DFT results

anatase titanium dioxide, Mg_Ti, net spin 2 μB at charge +2 and 1 μB at charge +1 | DD-r²SCAN (remark: the same atoms are lower as another defect; such values missed their lab check) | effective phonon energy at charge +2, +2/+1 configuration coordinate 41 meV | relaxation energy in charge state +1, from the equilibrium geometry of charge state +2 1.46 eV | Huang–Rhys factor S for relaxation in charge state +1 from the geometry of charge state +2 28 | effective phonon energy at charge +1, +2/+1 configuration coordinate 47 meV | 0 K emission peak width (FWHM) for capture of a CBM electron by the +2 charge state 0.65 eV